Simulation summary

Compound; Space group; Case; Theory; Result
RhGaS; Pmn2_1; uniaxial strain ∥ [010]: +1%; optB86b-vdW; calculated energy band gap 0.41 eV
TiTaAl2; P2/m; -; SG4; formation energy per atom -0.13 eV atom⁻¹